{"compound": "As substituting for Si at the Σ3 (111)[1-10] symmetric tilt grain boundary in diamond-cubic Si", "system": "charge state 0, single solute atom in a 1.16 nm² boundary cell", "method": "DD-PBE0", "remark": "not checked against measurements; a carrier is delocalized, so it depends on the cell's size; its electronic state is unsure", "solute segregation energy to the lowest-energy site from a substitutional site in bulk Si (negative if bound) [eV]": -0.05}